DFT results

formula & symmetry & functional & result \\
\hline
tetragonal Ag1 Al1 Te2 & P-4m2 & PET-OMAD-S (machine-learned potential) & bulk modulus B 48 GPa \\
hexagonal Te4 V1 W1 & P-6m2 & optB86b-vdW & V/N 25 Å³ per atom \\